DFT results

According to PBEsol, MoPd3 [I4/mmm] has an elastic stiffness c13 of 192.0 GPa, an elastic stiffness c33 of 342.5 GPa, an elastic stiffness c44 of 140.4 GPa, a ν_VRH of 0.312, a longitudinal acoustic velocity (polycrystalline average) of 5.680 km s⁻¹ and a polycrystalline shear wave velocity of 2.967 km s⁻¹. According to optB88-vdW, Sr2PdPtPb6 [Amm2, orthorhombic] (constrained to the Sr2PdPtSn6 lattice) has a computed E_gap of 0.00 eV. According to PBEsol, ordered Ta2.5Nb0.5Ru [I4/mmm, tetragonal] has a D(E) averaged from about 0.4 eV below to about 0.4 eV above E_F of 0.581 states/eV per atom, a modulus of rigidity (Hill average) of 96.91 GPa, an E_Hill of 256.2 GPa, a max. Γ phonon freq. (computed cell) of 239.4 cm-1, an enthalpy of mixing ΔH_mix from the P4/mmm end members Ta3Ru and Nb3Ru of -8.782 meV/atom and a ν_VRH of 0.322. At the PBEsol level, ordered Cd0.75Zn0.25Te [I-42m, tetragonal] shows a cell volume per atom of 32.5 Å^3/atom. According to BLYP, CaMg2Sb2 [P-3m1, trigonal] (uniaxially strained by +1.5% along [11-20]) has an E(ε) − E(0) of 1.369 meV/atom and a uniaxial stress σ (positive in tension) of 0.968 GPa. According to SevenNet-0 (machine-learned potential), Zr2N [Pnnm, orthorhombic] has a cell volume per atom of 16.2 Å^3/atom. At the r2SCAN+D3(BJ) level, Ti2GeAsTe2 [P-4m2, tetragonal] (constrained to the Ti2SiAsTe2 lattice) shows a ⟨d_NN⟩ of 2.685 Å and a ⟨d⟩ from the Ge site to its 8 NNs of 2.601 Å. According to PBEsol, Tl2PBi [I-42d, tetragonal] (constrained to the In2PBi lattice) (remark: without LO-TO splitting) has a highest phonon wavenumber at q = 0 (without LO–TO splitting) of 296 cm-1. At the SevenNet-0 (machine-learned potential) level, YSc2In3Se6 [C2/m, monoclinic] shows a bulk modulus K of 40 GPa. According to PET-MAD-S 1.6 (machine-learned potential), Cs2PbCl2At2 [I4/mmm, tetragonal] (uniaxially strained by +1% along [110]) has an E(ε) − E(0) of 0.351 meV/atom and a uniaxial stress σ (positive in tension) of 0.244 GPa. At the HSEsol level, CoCu4Sn [F-43m, cubic] (remark: not the ground state) shows a lowest zone-centre optic mode frequency (negative when imaginary) of -150.0 cm-1. According to BEEF-vdW, PbMg2ZnSe4 [Pm, monoclinic] (constrained to the PbCd2ZnSe4 lattice) has a computed E_g (direct) of 1.643 eV. According to HSE06, β-Bi2Pd has a D(E) averaged from about 0.2 eV below to about 0.2 eV above E_F of 0.352 states/eV per atom and a mean Fermi speed of 10.33 10⁵ m/s. According to PBEsol, SrCaMgSe3 [C2/c, monoclinic] has a hole conductivity effective mass (directional harmonic mean) of 0.386 m_0, a modulus of rigidity (Hill average) of 31.62 GPa, an E_Hill of 78.82 GPa, a max. Γ phonon freq. (computed cell) of 247.9 cm-1, a ν_VRH of 0.246 and a longitudinal acoustic velocity (polycrystalline average) of 4.685 km s⁻¹. At the HSE06 level, K2HSCl [P2_1/m, monoclinic] (constrained to the K2HSBr lattice) shows a computed E_g (direct) of 4.487 eV. According to HSE06, MoRu3 [P6_3/mmc, hexagonal] has a lowest zone-centre optic mode frequency (negative when imaginary) of 121.7 cm-1. According to r2SCAN+rVV10, Zr3Te3SSe2 [Cm] has a cell volume per atom of 28.4 Å^3/atom. At the PBEsol+DMFT level, SrCo2Al3 [P6/mmm, hexagonal] shows a max. long-lived d moment (PM state) of 0.319 μ_B, a largest instantaneous d-shell magnetic moment of 1.378 μ_B and a quasiparticle mass enhancement of 1.442. At the MACE-MPA-0 (machine-learned potential) level, Al3B2P3As2 [R3m, rhombohedral] (-1.5% isotropic strain within the (0001) plane) shows a lowest zone-centre optic mode frequency (negative when imaginary) of 62.60 cm-1. According to WC, AgSbSn [I4mm, tetragonal] has a D(E) averaged from about 0.2 eV below to about 0.2 eV above E_F of 0.482 states/eV per atom. At the PBEsol level, Al2BP3 [P3m1, trigonal] (uniaxially strained by +2% along [0001]) shows a computed E_g (direct) of 1.236 eV. According to r²SCAN, L12 Pt3In [Pm-3m] (+1.5% uniaxial strain along [111]) has a D(E) averaged from about 0.2 eV below to about 0.2 eV above E_F of 0.733 states/eV per atom, a mean Fermi speed of 4.122 10⁵ m/s, an E(ε) − E(0) of 2.557 meV/atom and a uniaxial stress σ (positive in tension) of 3.347 GPa. At the PBEsol level, Au2Cu2SnSb [I4mm, tetragonal] (-1% isotropic strain within the (001) plane) shows a cell volume per atom of 17.9 Å^3/atom. According to PBEsol, GaGe5 [P-3m1] has a ΔE_f of 0.23 eV/atom. At the r²SCAN level, In2Al2As3P [Amm2, orthorhombic] shows a lowest zone-centre optic mode frequency (negative when imaginary) of 51.07 cm-1, a direction-averaged lattice contribution to the thermal conductivity at 300 K of 22.66 W/(m K) and a mean κ_lat of the monoisotopic crystal at T = 300 K of 22.71 W/(m K). According to PBEsol, Ag5InGe [P4/mmm, tetragonal] has a ΔE_f of 0.04 eV/atom. At the HISS+SOC level, VW [Fd-3m, cubic] shows a lowest zone-centre optic mode frequency (negative when imaginary) of 192.7 cm-1. At the r2SCAN+SOC level, Nb2TaMo [C2/m] (on the lattice of Nb2WMo) shows a D(E) averaged from about 0.2 eV below to about 0.2 eV above E_F of 1.105 states/eV per atom and a mean Fermi speed of 5.426 10⁵ m/s. At the EV93 level, TaCoSi [F-43m, cubic] shows a relative permittivity ε_r (electronic contribution, averaged over directions) of 19.21, a n_avg (long-wavelength limit, mean over directions) of 4.383 and a refractive index difference n_e − n_o of 0.000. According to rVV10, Ga3AlN2Sb2 [P3m1, trigonal] (remark: doubtful: it includes the strain energy of another functional's geometry) has a ΔE_f of -0.30 eV/atom. At the PBEsol level, TiRu3 [P6_3/mmc, hexagonal] shows a lowest zone-centre optic mode frequency (negative when imaginary) of 104.0 cm-1. At the PBEsol level, ZrWNb2 [Fm-3m] (on the lattice of ZrWMo2) shows a D(E) averaged from about 0.2 eV below to about 0.2 eV above E_F of 1.210 states/eV per atom, a mean Fermi speed of 5.349 10⁵ m/s, a Drude plasma energy ħω_p averaged over directions of 8.582 eV and an orientation-averaged ρλ product of 4.304 10⁻¹⁶ Ω m².